Computed values

We ran DD-PBE0 on a single F-for-O substitution in amorphous-phase InGaZnO4 (O site, original bond lengths Zn–O 1.97 Å, Ga–O 2.01 Å, In–O 2.11 and 2.54 Å) (remark: a learned potential made the glass; not checked against measurements; one site in one model) and found that its Fermi level, counted upwards from the conduction band minimum, at which the ion takes two electrons and parts into a neutral O vacancy and a distant ion (charge +1) is 0.11 eV.
We ran LAK on r2SCAN geometries on the P-4m2 phase of Si3Ge with arsenic substituted for 0.521% of its silicon atoms (1.9×10²⁰ dopants per cm³) (ordered (non-random) alloy, ordered array of neutral dopants, site adjacent to 2 Si and 2 Ge atoms, undoped-host r2SCAN cell, site point group C2v, SOC off) (remark: not checked against measurements; another form is close in energy, and other methods may prefer it) and found that its number of free electrons per dopant atom is 1.
When the reaction Ni(CH2CHCH2)2* → Ni(CH2CHCH2)* + CH2CHCH2* on Ni/Si-terminated NiSi(111) precovered with 7.8 Ni per nm² (1.16 nm² cell) is calculated with rev-vdW-DF2 (remark: this method missed its lab check on clean surfaces' barriers; an adsorbed state may be short-lived; the barrier may be far too high, as the path may not begin at the reactant's lowest pose), the ETS − EIS, with the adsorbed reactant as initial state is 0.43 eV.
When S on O's site next to a vacancy of O in monoclinic HfO2 (space group P21/c) (charge +1, spin 1/2, on the O site with 3 Hf at a mean 2.08 Å and the O site with 3 Hf at a mean 2.08 Å, about C1 symmetry, nucleus: Hf with 5 O at 2.07 to 2.16 Å and 1 S at 2.37 Å, 3.56 Å from the atom with the most spin) is calculated with r2SCAN on HSE06 geometries, the local spin population from Voronoi analysis is 0.119 electrons.
When the aqueous conversion of [Te(C4H3O6)(OH)4]⁻ (octahedral, singlet, ligand bound by 2 alcohol O, protonated at carboxyl O) to [Te(C4H3O6)(OH)4]⁻ (octahedral, singlet, ligand bound by 1 alcohol O and 1 carboxyl O, protonated at alcohol O) (ligand, in any protonation state: L-tartrate) is calculated with ωB97M-V/SMD//B3LYP-D4 with 12 explicit outer waters and a learned potential's vibrations (remark: not checked against measurements; unsure by about 10 kJ/mol), the standard free energy change ΔG° at 25 °C is 3.0 kJ mol⁻¹.
We ran transition-state theory with Eckart tunneling on CCSD(T)//ωB97X-D3(BJ) on the protolysis reaction Ga(CH3)3(g) + HN(CH3)2(g) → Ga(N(CH3)2)(CH3)2(g) + CH4(g) (remark: the same calculation in ωB97M-V missed its lab check on rates; its basis overbinds saddles with such heavy atoms, so the barrier is probably too low) and found that its log10 of the high-pressure-limit rate constant (cm³ molecule⁻¹ s⁻¹) at 100 °C is -21.6, its log10 of the high-pressure-limit rate constant (cm³ molecule⁻¹ s⁻¹) at 200 °C is -20.2, its log10 of the high-pressure-limit rate constant (cm³ molecule⁻¹ s⁻¹) at 300 °C is -19.2 and its log10 of the high-pressure-limit rate constant (cm³ molecule⁻¹ s⁻¹) at 400 °C is -18.5.
We ran PBEsol on rescaled r2SCAN geometries on the N-N pair (interstitial N) in Mo (space group Im-3m) (108-site supercell, 2.83 Å apart, sharing 2 host neighbours, each N beside 6 Mo) (remark: not checked against measurements; the interaction reaches far, so further shells and periodic images may matter) and found that its Eb (positive if bound) is 0.321 eV.
When a supported Bi_2 cluster on SiC(0001) (4H polytype, one terminal H on every top Si site) (adsorbed without reacting with the surface) is calculated with HSE06+D3(BJ)//r2SCAN+rVV10 (remark: the same calculation in r2SCAN+rVV10 missed its lab check), the heaped or upright minus flat-lying energy difference is 0.13 eV.
We ran harmonic transition-state theory on r2SCAN+rVV10//rev-vdW-DF2 on the reaction Rh(CH2CHCHCH2)(Cp)* → Rh(CH2CHCCH2)(Cp)* + H* on Rh(111) precovered with 10.2 O per nm² (supercell area of 1.57 nm²) (remark: the same calculation in rev-vdW-DF2 missed its lab check on clean surfaces' barriers; any barrier to entering the layer is left out; the slab's lower magnetic state isn't used; may be too fast, as any rise to the separated fragments isn't counted) and found that its log10 γ (reaction probability per gas-phase collision with the surface, no blocking by the layer, 300 °C) is 0.0.
When the reaction Si-O + NH3 → Si-NH2 + H-O of one molecule with one Si-O bond in amorphous CaMgSi2O6 (at one 1.68 Å bond picked as typical, with the attacked Si bonded to 4 O, and the leaving O to 2 Si and 1 Ca at angles of 89° and 124° to the bond) is calculated with rev-vdW-DF2 on r2SCAN+rVV10 geometries (remark: not checked against measurements; a learned potential made the glass; other bonds change too; the search is unsure in glasses with a metal; includes a lasting rearrangement of the glass), the energy of the pre-reaction complex relative to the gas-phase molecule and the bare glass is 1.42 eV.
We ran HSE06 on a scandium-on-yttrium substitution (Sc_Y) in cubic yttrium sesquioxide (Y sublattice position coordinated by 6 O atoms, mean separation 2.28 Å, total spin magnetization 1 μB (charge state +1), 0 μB (charge state 0)) (remark: the host also self-traps holes; such energies were too low in their lab check) and found that its E_opt (vertical), hole photoionization to the valence band from charge +1 is 1.58 eV.
When the band of the symmetric Mo-Cl stretch of Cl bonded to Mo (one mode per cell) at the reacting site after the step O-H* + O-MoOCl3* → (O)2MoOCl2* + HCl (earlier: MoOCl4 binds at O-H and loses Cl as HCl) on amorphous SiO2 with 4.1 OH per nm² (1.5 nm² cell) is calculated with rev-vdW-DF2 (remark: not checked against measurements; one small patch, and a learned potential made the glass; the product may have lower forms; less sure, as it couples to atoms that were held), the infrared intensity I⊥ (per cell, field perpendicular to the surface plane) is 0.2 km/mol.